- low-density a-InGaZnO4 (4.75 g/cm³) with interstitial H, E_F at CBM, ½H2 as reference state, 168-atom structure no. 2: HISS (remark: a learned potential made the glass; the activation energy is too high, to judge by measurements) sum of the lowest formation energy and the long-range migration barrier, charge +1 1.13 eV